monoclinic HfO2, molybdenum interstitial (Mo_i), charge +3, spin 1/2, about C1 symmetry, nucleus: Hf with 7 O at 2.04 to 2.25 Å, 3.87 Å from the atom with the most spin
functional: hybrid DFT (HSE06)
remark: hardly checked against measurements for such a metal; the isotropic part lacks core polarization
A_iso(¹⁷⁷Hf): 8.87 MHz
¹⁷⁷Hf anisotropic hyperfine parameter b (A∥ = a + 2b): 0.67 MHz